* AlN(0001) surface with three quarters of its outermost Al atoms capped by NH2 and the remainder by NH3, etch step *Al + *NH2 + HF(g) + HF(g) → *Al-F + HF(g) + NH3(g) (HF turning NH2 into NH3, with a second HF as the proton's relay), cell area 1.00 nm²: HSE06-D3(BJ)//r²SCAN+rVV10 (remark: not checked against measurements; includes a rearrangement after desorption; the polar slab has an unscreened field) desorption energy of both gaseous products -1.16 eV
* amorphous SiO2 with 4.1 Si-CH3 per nm², etch step (*O)2Si(CH3)2 + HF(g) + H2O(g) → (*O)2SiF(CH3) + CH4(g) + H2O(g) (HF replacing CH3, with H2O as the proton's relay), at the Si that starts bonded to O at 1.64, O at 1.65, C at 1.84 and C at 1.85 Å, whose 1.85 Å bond breaks, 1.45 nm² cell: HSE06-D3(BJ)//r²SCAN+rVV10 with a ωB97M-V cluster correction (remark: not checked against measurements; a better way to the gas may need less; may include the release of crowding strain; one patch of a glass that a learned potential made; one site of one small amorphous model) desorption energy of both gaseous products 0.48 eV
* aminated monoclinic HfO2 (001), bearing 3.8 bridging NH2 per nm² and 3.8 bridging OH per nm², etch step *Hf + *NH2 + HF(g) + NH3(g) → *Hf-F + NH3(g) + NH3(g) (HF turning NH2 into NH3, with NH3 as the proton's relay), 1.06 nm² supercell: HSE06-D3(BJ)//r²SCAN+rVV10 (remark: not checked against measurements; a better way to the gas may need less; the surface is metastable, as it has a lower form) desorption energy of both gaseous products 1.63 eV